First-principles data

Task: estimate the HSE06 result for a near-interface V_Ga at HfO2/GaAs(110) (depth 7.1 Å in GaAs from interface 2, the lower (110) GaAs face in contact with HfO2, bonded to 4 As) (remark: one site in one model; the defect moves or rebonds away from this site).
Answer: total spin magnetic moment (q = 0) 1 μ_B, minimum As–As distance across the vacancy (q = 0) 2.47 Å and largest Hirshfeld atomic magnetic moment, on Ga, in charge state 0 0.33 μ_B

Task: estimate the rev-vdW-DF2//r2SCAN+rVV10 result for the reaction Co(CH3)* + F* + CH4(g) → Co(CH3)2* + HF(g) at a top Co atom (originally bonded to 5 F) on CoF2(110) (1.25 nm² cell) (remark: not checked against measurements; its electronic state is in doubt).
Answer: reaction energy of the ligand's uptake 2.34 eV

Q: What does ωB97M-V/C-PCM//B3LYP-D4 give for scission of the Ge–O linkage in Ge(GeH3)(OH)2–OGeH3 (cluster representing the native oxide on Ge) by the OH⁻ anion in water (associative pathway, 3 additional explicit waters, etchant concentration 1 mol/L) (remark: this method missed its lab check)?
A: The complexation free energy at 25 °C (reactant complex minus separated reactants) is 0.8 kJ mol⁻¹, the ΔG of TS1 for Ge-O bond formation at 25 °C with respect to the separate reactants is 17.1 kJ mol⁻¹, the Gibbs energy of the addition intermediate at 25 °C measured from the isolated reactants is 5.3 kJ mol⁻¹, the ΔG_TS2 relative to the free reactants (Ge-O breaking, T = 25 °C) is 18.0 kJ mol⁻¹ and the G(product complex) − G(separated reactants) at 25 °C is 3.6 kJ mol⁻¹.

Task: estimate the r2SCAN ΔSCF on r2SCAN+rVV10 geometries result for an F atom (in F2S, which has no bond to the surface; bonded to S; one of 2 alike) of reacted SF4 (split into F2S (with no bond to the surface) and 2 × F (on Si)) on Si(100)-(2×1) with every dimer capped by one OH and one H, the OH groups aligned on one side of the row (coverage 0.85 × 10¹⁴ cm⁻²) (remark: its lab check passed, but had no case like this; the surface is metastable, as it has a lower form; other products may be lower; less sure, as electrons probably drifted into a level that the hole pulls down; a charge-transfer final state, so the main line may lie higher).
Answer: F 1s core-level binding energy (CLBE, from the surface's pre-adsorption vacuum level, aligned to one measured peak) 691.47 eV

Task: estimate the HSE06+D3(BJ)//r2SCAN+rVV10 result for Mn_4 on α-cristobalite SiO2(101) with 4.9 F/nm² (putative global minimum, unreacted with the surface) (remark: the same calculation in r2SCAN+rVV10 missed its lab check; rests on an intact structure that is metastable against reacting with the surface; the flat form isn't level).
Answer: binding energy per atom relative to isolated adatoms (positive = bound) 0.54 eV, energy released per atom on forming the adsorbed cluster from free gas-phase atoms (positive if exothermic) 0.84 eV and E_2 + E_2 − EN (adsorbed clusters, N the total number of atoms) 2.02 eV

Task: estimate the r2SCAN result for an O atom (bonded to 3 In and 1 Zn; 2.61 Å from the defect) at an O vacancy with one H 4.1 Å away (charge +1; as H on metal; the missing O was bonded to 4 In; the metals nearest to the vacant site are In at 2.2 Å, In at 2.3 Å, In at 2.5 Å, In at 2.7 Å and Zn at 2.9 Å) in amorphous indium-zinc oxide (5:1 In:Zn) (remark: such values missed their lab check; a learned potential made the glass).
Answer: ¹⁷O quadrupolar coupling constant C_Q -1.42 MHz and quadrupolar asymmetry parameter ηQ 0.63

Task: estimate the r2SCAN result for the (Si_Hf–Cu_i) defect complex in monoclinic hafnia (charge 0, C1 symmetry, local vibrational mode: the 2nd highest of 2, mainly a stretch of O-Si) (remark: its lab check passed, but had no case like this).
Answer: harm. freq. 914 1/cm, harmonic LVM frequency ω with ³⁰Si instead of ²⁸Si as the defect Si atom 908 1/cm and harmonic wavenumber after ¹⁶O → ¹⁸O isotopic substitution of one oxygen atom 1.64 Å from the defect's silicon 883 1/cm

Task: estimate the r2SCAN on r2SCAN+rVV10 geometries result for a surface Ru atom (bonded to O and 9 Ru, and to Ti of the adsorbate; 1.2 Å below the adsorbate-free surface's top heavy atom) beside intact adsorbed TiBr4 on Ru(0001) with one hcp-bound O atom per four top-layer Ru atoms (2×2 periodicity) (coverage 0.99 × 10¹⁴ cm⁻²) (remark: partly dissociated, with a bond stretched by over 18%; at best metastable, as a reacted form is lower; a bond of the surface opens).
Answer: ground-state Bader charge of Ru 0.03 e and Bader charge on core-ionised Ru, counting the hole's positive charge -0.26 e

Task: estimate the RPBE//r2SCAN+rVV10 result for the etch step *AlF + *O + HF(g) + HF(g) → *AlF-F + *O-H + HF(g) (HF splitting its H-F bond over AlF and O, with a second HF as the proton's relay) on amorphous Al2O3 with 7.2 F per nm² (at a site with one Al that starts bonded to F at 1.78, O at 1.80, O at 1.88, O at 1.88 and O at 1.88 Å, 1.11 nm² cell) (remark: not checked against measurements; a better way to the gas may need less; one patch of a glass that a learned potential made; one site of one small amorphous model; the surface is metastable, as it has a lower form).
Answer: desorption energy of the gas-phase product 0.39 eV

Q: What does DD-PBE0 on HSE06 geometries give for the (Al_Si–B_C) defect complex in 4H-silicon carbide [P63mc] (4H polytype, charge -1, spin 1/2, on the hexagonal site of Si and the quasi-cubic site of C, about Cs symmetry, nucleus: C with 3 Si at 1.85 to 1.86 Å and 1 Al at 1.96 Å, 3.27 Å from the atom with the most spin, mean of 2 alike)?
A: The ¹³C Fermi contact term a is 10.2 MHz, the axial component b of the carbon-13 hyperfine tensor (A∥ = a + 2b) is 4.86 MHz and the spin-up minus spin-down electron count in the atom's Voronoi cell is 0.043 electrons.

Q: What does HSE06 give for the (Ga_Ge–H_i) defect complex in rutile germania (lowest-energy configuration for each charge state) (remark: not checked against measurements)?
A: The P_min (q = 0), lowest principal value of the elastic dipole tensor Pij (P > 0 for expansion) is 4.5 eV, the P2 (q = 0), elastic dipole tensor eigenvalue with P1 ≤ P2 ≤ P3 (positive for expansion) is 8.3 eV and the elastic dipole tensor, max. principal value (q = 0, > 0 for expansion) is 11.5 eV.

Q: What does r2SCAN+rVV10 give for a cubic AlN (100) slab model (rock salt, Fm-3m, 8 cation layers, no substrate) (2×2 in-plane cell, uptake of 2 HF per face per 32 Å²) (remark: not checked against measurements; it may have no barrier to the lower form; only metastable)?
A: The average bond length d_avg in cation layer 1 from the surface (mean of both sides of the slab) is 1.943 Å, the average bond length d_avg in cation layer 2 from the surface (mean of both sides of the slab) is 2.015 Å, the average bond length d_avg in cation layer 3 from the surface (mean of both sides of the slab) is 2.016 Å and the average bond length d_avg in cation layer 4 from the surface (mean of both sides of the slab) is 2.015 Å.

Task: estimate the HSE06 at r2SCAN's lattice result for N_O in hexagonal lanthana [P-3m1] (charge +4, at a 4-fold site of O, C1 but nearly Cs symmetry, local vibrational mode: the 3rd highest of 3, mostly of atoms other than the defect's N) (remark: its lab check passed, but had no case like this).
Answer: harm. freq. 676 1/cm

Task: estimate the optB88-vdW//rev-vdW-DF2 result for the reaction 2 Ni(iPr-dad)2(g) + 3 AlH3(N(CH3)3)(g) → Ni2Al3(s) + 3 N(CH3)3(g) + 32/3 CH3CCH(g) + 19/6 H2(g) + 8 NH3(g) (iPr-dad: 1,4-diisopropyl-1,4-diazabutadiene) (remark: this method missed its lab check, putting depositions too far uphill).
Answer: electronic contribution to the reaction energy 17.50 eV, reaction free energy ΔG(T = 200 °C, pi = 1 bar for each gas) 0.68 eV, reaction free energy ΔG(T = 300 °C, pi = 1 bar for each gas) -2.55 eV and reaction free energy ΔG(T = 400 °C, pi = 1 bar for each gas) -5.76 eV

Task: estimate the r2SCAN + one-dimensional multiphonon theory with HSE06 coupling result for the (S_O–V_O) defect complex in beta-gallium(III) oxide (first O site 3-coordinate by Ga, mean 1.91 Å, second O site 3-coordinate by Ga, mean 1.91 Å, spin-only moments 1 μB (charge +1) and 0 μB (charge 0), charge 0 in a higher-lying local minimum) (remark: one charge is never the lowest (negative U); near or past the s-wave limit, so it only shows fast capture; such values missed their lab check badly, and real capture can be far faster).
Answer: direct NMP electron capture cross section, 300 K, charge state +1 2.9e-12 cm²

Task: estimate the r2SCAN result for a Zn atom (bonded to 3 O and 1 H; to 3 O without the defect; 1.79 Å from the defect) at an O vacancy with one H 2.9 Å away (charge -1; as H on metal; the missing O was bonded to 1 Ga and 3 Zn; the metals nearest to the vacant site are Zn at 1.7 Å, Ga at 1.7 Å, Zn at 1.7 Å, Zn at 2.6 Å and Zn at 2.9 Å) in a-In–Ga–Zn–O with cation ratio In:Ga:Zn = 1:3:6 (remark: such values missed their lab check; a learned potential made the glass; metals trap two of the electrons, and in HSE06 such forms are almost never as stable as charge +1).
Answer: ⁶⁷Zn NMR quadrupolar coupling parameter C_Q -31.3 MHz and quadrupolar asymmetry parameter ηQ 0.25